Calculated properties

DD-RSH-CAM predicts that Ni on Al's site in GaAl3P4 in P-43m (an ordered alloy) (remark: less sure for a partly filled d or f shell; this method missed its lab check) has an ε(0/−) − E_v of 0.29 eV and an E_c − ε(0/−) of 2.18 eV.